DFT results

scandium orthovanadate [Cmcm], hafnium at the vanadium position, 1 in 6; PBEsol; ΔE_sub 1.04 eV
In3BN4 [P63mc], carbon at the nitrogen position (site 1 of 2), 1 in 16; r²SCAN; ΔE_sub 2.92 eV